First-principles data

Within DFT (r2SCAN), TaMnAl (space group Cmcm) is found to have a bulk modulus of 147 GPa.
Within DFT (r2SCAN), TaIr2Zn (space group I4/mmm) is found to have a bulk modulus of 275 GPa.
Within DFT (r2SCAN), ScAl2CON (space group P63mc) is found to have a bulk modulus of 193 GPa.
Within DFT (r2SCAN), Pb3UO6 (space group Pnma, #62) is found to have a bulk modulus of 64 GPa.
Within r2SCAN+U+rVV10, caesium manganese chloride (CsMnCl3) (space group R-3m, #166) is found to have a bulk modulus of 25 GPa.
Within DFT (r2SCAN), ordered Ga0.5Al0.5N (space group Pmc2_1, #26) is found to have a bulk modulus of 204 GPa.
YBiO4 (space group P2/c, #13) was studied in DFT (r2SCAN), where its bulk modulus equals 134 GPa.
Within DFT (r2SCAN), Bi7CoAl8(BO3)16 (space group C2, #5) is found to have a bulk modulus of 30 GPa.